Relaxed structures from a DFT study of the aqueous cleavage of the Zn-S bond of Zn(OH)(H2O)2-SH (a cluster model of ZnS) by H3PO4; 3 further explicit waters

They can include metastable forms and fragments. Learned potentials proposed many of the starting structures.

The reactants' complex (15 H, 10 O, 1 P, 1 S and 1 Zn atoms, singlet), relaxed in B3LYP-D4 in a continuum of water:
28
pbc="F F F"
O 1.21 0.914 -0.883
Zn 1.493 -1.116 -0.684
O 3.146 -0.908 0.495
O 0.048 -1.61 0.657
S 1.349 -2.192 -2.68
O -3.576 0.309 -2.224
P -2.119 -0.136 -1.733
O -2.19 -1.259 -0.737
O -1.47 -0.658 -3.104
O -1.434 1.13 -1.283
O 2.286 1.336 1.645
O -0.048 0.328 2.542
O -1.824 1.902 1.295
H 1.498 1.351 -0.051
H 3.318 -1.645 1.104
H 3.002 -0.098 1.058
H 0.011 -0.961 1.409
H -0.835 -1.528 0.193
H 0.818 -3.32 -2.165
H -4.153 -0.43 -2.484
H 0.237 1.096 -1.003
H -1.704 1.656 0.341
H 1.485 1.052 2.154
H 2.733 2.016 2.171
H -0.737 0.94 2.158
H -0.321 0.143 3.453
H -0.618 -1.156 -2.985
H -1.603 2.845 1.343

The products' complex (15 H, 10 O, 1 P, 1 S and 1 Zn atoms, singlet), relaxed in B3LYP-D4 in a continuum of water:
28
pbc="F F F"
O 0.306 1.955 2.292
Zn -0.23 0.323 1.214
O -1.182 -0.936 2.447
O -0.952 -3.248 1.287
S 1.812 3.955 0.192
O 1.467 -0.449 -2.078
P 1.296 -1.361 -0.882
O 2.588 -2.343 -0.792
O 0.118 -2.321 -0.968
O 1.298 -0.57 0.451
O 0.268 1.91 -1.986
O -2.329 -1.232 -1.282
O -1.478 1.035 -0.184
H 0.789 2.631 1.758
H -1.138 -1.876 2.062
H -2.12 -0.737 2.601
H 0.87 1.775 3.064
H -0.318 -3.829 1.735
H 1.237 3.201 -0.785
H -0.018 2.158 -2.878
H 3.433 -1.865 -0.798
H -0.5 -2.958 0.442
H 0.746 1.033 -2.078
H 0.841 4.892 0.159
H -1.436 -1.67 -1.242
H -2.545 -1.171 -2.225
H -1.904 0.245 -0.63
H -0.916 1.455 -0.898

An intermediate (15 H, 10 O, 1 P, 1 S and 1 Zn atoms, singlet), relaxed in B3LYP-D4 in a continuum of water:
28
pbc="F F F"
O 1.903 -0.481 2.164
Zn 0.063 0.05 1.443
O 0.361 2.069 1.163
O 3.76 0.49 0.564
S -1.748 -0.402 2.759
O -1.517 0.629 -1.575
P -0.171 -0.212 -1.73
O 0.242 -0.73 -0.358
O -0.516 -1.465 -2.641
O 0.823 0.638 -2.458
O -3.265 -0.721 -0.065
O -2.399 -2.919 -1.505
O 2.146 2.228 -0.794
H 2.653 -0.108 1.605
H 1.015 2.239 0.425
H -0.443 2.56 0.931
H 2.073 -0.197 3.076
H 3.275 1.179 0.046
H -1.471 -1.716 2.884
H -4.201 -0.471 -0.022
H 4.476 0.963 1.015
H -1.202 -2.081 -2.23
H -2.221 0.18 -1.025
H -2.918 -0.648 0.859
H -2.051 -3.598 -0.906
H -2.784 -2.227 -0.916
H 2.423 3.062 -1.203
H 1.692 1.69 -1.504

An intermediate (15 H, 10 O, 1 P, 1 S and 1 Zn atoms, singlet), relaxed in B3LYP-D4 in a continuum of water:
28
pbc="F F F"
O 0.943 -1.932 0.644
Zn -0.503 -1.159 -0.5
O -2.275 -1.438 0.387
O 0.484 -0.681 2.937
S -0.432 -2.203 -2.678
O -0.144 1.575 1.603
P 0.444 1.737 0.208
O 1.949 1.698 0.131
O 0.042 3.206 -0.35
O -0.229 0.744 -0.786
O 3.064 -0.684 -0.333
O -2.627 0.656 1.875
O 0.098 0.797 -3.48
H 0.832 -1.55 1.565
H -2.341 -2.239 0.932
H -2.486 -0.65 0.994
H 1.814 -1.559 0.311
H 0.289 0.195 2.505
H -0.179 -0.969 -3.265
H 2.706 0.233 -0.164
H 1.266 -0.528 3.489
H -0.914 3.379 -0.327
H 3.881 -0.745 0.183
H -1.764 -2.155 -2.913
H -3.257 1.281 1.486
H -1.727 1.076 1.765
H 1.024 0.963 -3.714
H 0.044 0.951 -2.504

An intermediate (15 H, 10 O, 1 P, 1 S and 1 Zn atoms, singlet), relaxed in B3LYP-D4 in a continuum of water:
28
pbc="F F F"
O 1.817 -0.43 1.678
Zn -0.123 -0.704 0.777
O -0.351 1.419 0.906
O 2.279 1.785 0.131
S 0.126 -3.377 0.937
O -1.02 0.192 -2.395
P 0.486 -0.042 -2.245
O 0.776 -0.915 -1.011
O 0.979 -0.906 -3.536
O 1.334 1.211 -2.295
O -2.027 -0.913 -0.186
O -1.021 -0.815 2.724
O -1.871 2.398 -1.126
H 2.195 0.357 1.212
H 0.532 1.806 0.711
H -0.961 1.805 0.224
H 1.786 -0.187 2.617
H 2.016 1.607 -0.82
H 1.461 -3.355 0.739
H -2.713 -0.34 0.191
H 2.916 2.514 0.118
H 0.478 -1.73 -3.653
H -1.809 -0.523 -1.083
H 0.243 -3.596 2.264
H -1.213 0.08 3.051
H -1.87 -1.285 2.765
H -1.617 1.617 -1.69
H -2.829 2.328 -1.005

An intermediate (15 H, 10 O, 1 P, 1 S and 1 Zn atoms, singlet), relaxed in B3LYP-D4 in a continuum of water:
28
pbc="F F F"
O -0.659 -2.057 2.281
Zn -0.066 -2.067 0.324
O -1.731 -1.358 -0.571
O -2.803 0.462 1.156
S 1.128 -3.741 -0.599
O 0.372 0.268 2.838
P 0.76 0.952 1.559
O 1.955 1.851 1.534
O -0.463 1.781 0.96
O 0.986 -0.26 0.487
O -0.918 0.119 -2.632
O 2.566 2.912 -0.888
O 1.703 0.572 -1.853
H -0.29 -1.199 2.662
H -2.204 -0.73 0.028
H -1.471 -0.822 -1.376
H -0.294 -2.783 2.81
H -2.966 0.115 2.048
H 2.431 0.084 -2.268
H -0.94 -0.328 -3.491
H -3.608 0.948 0.915
H -1.345 1.326 1.043
H 0.035 0.302 -2.457
H 0.129 -4.154 -1.406
H 1.983 3.666 -1.061
H 2.347 2.617 0.034
H 2.053 1.483 -1.643
H 1.31 0.042 -0.433

The products' complex (15 H, 10 O, 1 P, 1 S and 1 Zn atoms, singlet), relaxed in B3LYP-D4 in a continuum of water:
28
pbc="F F F"
O 1.704 0.048 -1.499
Zn 0.415 -0.959 -0.084
O -0.853 -2.201 1.095
O 1.502 -2.753 -0.574
S -1.2 1.638 -3.268
O 1.234 2.016 1.698
P 0.251 2.101 0.544
O 0.858 2.492 -0.795
O -0.833 3.27 0.853
O -0.554 0.783 0.418
O 1.776 -0.597 1.566
O -2.298 -0.2 2.175
O -0.909 -1.307 -1.747
H 2.647 -0.078 -1.312
H -0.373 -2.704 1.771
H -1.478 -1.606 1.591
H 1.528 1.02 -1.354
H 2.43 -2.596 -0.81
H -2.339 2.008 -2.646
H 2.706 -0.753 1.342
H 1.53 -3.404 0.147
H -1.241 3.19 1.731
H 1.695 0.387 1.732
H -0.399 2.087 -2.257
H -1.729 0.323 1.547
H -3.203 -0.111 1.841
H -1.784 -1.62 -1.464
H -1.082 -0.475 -2.24

The products' complex (15 H, 10 O, 1 P, 1 S and 1 Zn atoms, singlet), relaxed in B3LYP-D4 in a continuum of water:
28
pbc="F F F"
O 2.12 0.263 0.697
Zn 0.169 -0.702 0.741
O 1.047 -2.071 2.141
O -0.468 0.559 2.382
S 2.123 0.186 -3.124
O -0.734 2.733 0.845
P -0.248 2.146 -0.468
O 1.233 2.34 -0.755
O -0.997 2.896 -1.698
O -0.635 0.649 -0.571
O -3.101 -0.352 -0.75
O -1.607 -1.878 0.901
O 0.777 -1.918 -0.929
H 2.419 0.551 1.574
H 2.001 -2.204 2.016
H 0.66 -2.961 2.121
H 1.967 1.102 0.177
H 0.212 0.686 3.06
H 1.759 1.142 -2.219
H -2.237 0.137 -0.81
H -0.599 1.455 1.953
H -1.964 2.916 -1.603
H -3.254 -0.718 -1.634
H 0.991 0.32 -3.847
H -2.294 -1.448 0.325
H -1.975 -1.868 1.798
H 1.201 -1.372 -1.627
H 1.437 -2.59 -0.696
